Simulation summary

DFT-PBEsol gives BiCsF$_6$(11-20) surface (R-3) (8.0-Å-thick slab) a calculated energy band gap of 3.44 eV.